Calculated properties

Calculations on CH₃Cl (Cmc2₁) (at 1.5 GPa) with HSE06+D3 (remark: without LO-TO splitting) yield a top zone-centre optical mode of 3204 1/cm. With r²SCANh+SOC, we obtain for CsRbCaCl₄ (I4mm) a calculated Eg (direct) of 6.429 eV.